DFT results

SrY3Zn2 (P4/mmm) | r²SCAN | intrinsic resistivity at 300 K 94.7 μΩ-cm
Y2ZrN3 (P-3m1) | r²SCAN | intrinsic resistivity at 300 K 21.1 μΩ-cm
cubic AuGaSn (F$\bar{4}$3m) | r²SCAN | intrinsic resistivity at 300 K 16.2 μΩ-cm
tetragonal SrTiPd$_{2}$Al (I$\bar{4}$m2) | r²SCAN | intrinsic resistivity at 300 K 113.5 μΩ-cm
orthorhombic TiPtZn (Cmcm) | PBEsol | intrinsic resistivity at 300 K 52.3 μΩ-cm
orthorhombic Y$_{2}$InAl (Amm2) | r²SCAN | intrinsic resistivity at 300 K 51.0 μΩ-cm
rhombohedral CaPdAuZn (R3m), on the lattice of CaPdCuZn | r²SCAN | intrinsic resistivity at 300 K 12.1 μΩ-cm
hexagonal Mg$_{3}$Ir$_{2}$RhSn$_{3}$ (P$\bar{6}$2m) | r²SCAN | intrinsic resistivity at 300 K 23.2 μΩ-cm